[MEAM (force field)] MnFeCo (I4mm), -2% uniaxial strain along [110]: energy relative to the unstrained cell = 1.418 meV/atom, uniaxial stress, positive in tension = -1.840 GPa
[rev-vdW-DF2] Mo1 Se2 Te2 W1 (P6̄m2), (0001) in-plane biaxial strain of -1.2%: energy relative to the unstrained cell = 3.979 meV/atom, mean in-plane stress, positive in tension = -2.302 GPa
[MEAM (force field)] Fe2 Mn1 Ni3 (P4/mmm), (001) in-plane biaxial strain of +1%: energy relative to the unstrained cell = 2.161 meV/atom, mean in-plane stress, positive in tension = 2.929 GPa
[MACE-MPA-0 (machine-learned potential)] Al3 As1 Ga3 N5 (Cm), (001) in-plane biaxial strain of +1%: energy relative to the unstrained cell = 2.002 meV/atom, mean in-plane stress, positive in tension = 2.473 GPa
[PET-OMAD-S (machine-learned potential)] InScNP (P3m1), +2.25% biaxial strain in the (0001) plane, other dimensions held: energy relative to the unstrained cell = 13.04 meV/atom, mean in-plane stress, positive in tension = 4.622 GPa
[MACE-MPA-0 (machine-learned potential)] Ba3 O12 Sn4 Sr1 (Pmm2), under uniaxial strain of -1.2% in the [100] direction: energy relative to the unstrained cell = 1.358 meV/atom, uniaxial stress, positive in tension = -2.528 GPa
[r2SCAN+rVV10] K2Na2OI2 (I4/mmm), +1.8% shear strain between [100] and [001]: energy relative to the unstrained cell = 0.191 meV/atom, shear stress = 0.113 GPa
[PBE] Si1 Ti1 (Cmmm), under uniaxial strain of -2.4% in the [001] direction (remark: doubtful): energy relative to the unstrained cell = 4.590 meV/atom
[PBE] MgSiO3 (R3c), -1.5% uniaxial strain along [0001]: energy relative to the unstrained cell = 2.151 meV/atom, uniaxial stress, positive in tension = -4.962 GPa
[PBEsol] Al2 La1 O6 Y1 (R32), under uniaxial strain of -1.2% in the [0001] direction: energy relative to the unstrained cell = 1.727 meV/atom, uniaxial stress, positive in tension = -4.223 GPa, hole mass (harmonic mean over directions) = 0.959 m_e
[PBE] O3 Pb1 Zr1 (P4mm), (001) in-plane biaxial strain of -2.25%: energy relative to the unstrained cell = 7.711 meV/atom, mean in-plane stress, positive in tension = -3.204 GPa
[PW91] Ba2 O6 Sn1 Ti1 (P4/mmm), (110) in-plane biaxial strain of +3%: energy relative to the unstrained cell = 20.97 meV/atom, mean in-plane stress, positive in tension = 7.566 GPa